Simulation summary

Calculations on Ta2AuAl(100) (space group I4/mmm, No. 139) (3.9 Å slab) with DFT (PBEsol) yield a surface energy of 2.30 J/m2.
Calculations on the (100) surface plane of Rb2UO4 (rubidium uranate) (space group I4/mmm, No. 139) (8.7 Å slab) with r2SCAN meta-GGA yield a surface energy of 0.59 J/m2.
Calculations on Ba2Cd(110) (space group I4/mmm, No. 139) (14.8 Å slab) with HSE06 hybrid DFT (remark: doubtful: it includes the strain energy of another functional's geometry) yield a surface energy of 0.37 J/m2.
With HSE06 hybrid DFT, we obtain for Ti4In3(10-11) (space group P63/m, No. 176) (7.8 Å slab) (remark: doubtful: it includes the strain energy of another functional's geometry) a surface energy of 1.58 J/m2.
With r²SCAN+D3(BJ)+SOC, we obtain for RbZnI3(001) (space group C2/m, No. 12) (11.7 Å slab) (remark: doubtful: it includes the strain energy of another functional's geometry) a surface energy of 0.11 J/m2.
Calculations on the (100) surface of Ti5AlSn2 (space group I4/mcm) (10.5 Å film) with DFT (PBEsol) yield a surface energy of 1.91 J/m2.
Calculations on the (001) surface plane of SrTeO4 (strontium tellurate) (space group C2/c, No. 15) (8.2 Å slab) with DFT-LDA (remark: doubtful: it includes the strain energy of another functional's geometry) yield a surface energy of 1.05 J/m2.
With SevenNet-l3i5+D3(BJ) (machine-learned potential), we obtain for the (110) surface of Lu2Zr2O7 (space group C2/m) (10.9 Å film) a surface energy of 1.27 J/m2.
With r2SCAN meta-GGA, we obtain for the (001) surface of PtN2 (space group Pa-3) (12.0 Å film) a surface energy of 2.29 J/m2.
Calculations on Ti4MnIr(101) (space group P4/mmm, No. 123) (11.5 Å slab) with MACE-MPA-0 (machine-learned potential) yield a surface energy of 2.28 J/m2.
Calculations on Au4Sn2Bi3(010) (space group C2/m, No. 12) (6.3 Å slab) with r2SCAN meta-GGA yield a surface energy of 0.55 J/m2.
Calculations on Sc6Sn2N(111) (space group Fm-3m, No. 225) (15.4 Å slab) with MACE-MPA-0 (machine-learned potential) yield a surface energy of 1.06 J/m2.